DFT results

| formula | space group | system | functional | remark | result |
|---|---|---|---|---|---|
| tetragonal NaLuO2 | No. 141 | Pb_Na, on 1 of 8 sublattice sites | vdW-DF-cx | - | net spin magnetic moment per cell 1 μ_B; largest on-site spin moment 0.426 μ_B |
| monoclinic Sn2S3Se | No. 11 | sheet, layer number N = 1 | SevenNet-0+D3(BJ) (machine-learned potential) | - | enthalpy of formation -0.43 eV per atom |
| NbS2 | - | sheet | DFT-r2SCAN | - | vacuum work function 6.23 eV |
| monoclinic SnSiO4 (010) | No. 7 | slab thickness = 5.3 Å | DFT-r2SCAN | - | ionization potential (IP) 8.68 eV |
| monoclinic HfZrSe4 | No. 13 | sheet, 2-layer slab | r²SCAN+D3(BJ) | - | direction-averaged hole mass m_h (harmonic mean) 0.201 m_0 |
| Bi2Se3 | - | Sb substituting for Se (3-fold site) in a sheet, 4.76% Sb | WC | doubtful | vacuum work function 5.70 eV |
| ZrB2 | - | (11-20) film, t ≈ 9 Å, outermost Zr atoms replaced with Hf | DFT (LDA) | - | mean density of states in a window of roughly ±0.2 eV centred on E_F 0.477 states/eV per atom |
| rhombohedral LiBiO3 | No. 148 | - | DFT-PBE | - | direction-averaged hole mass m_h (harmonic mean) 3.429 m_0 |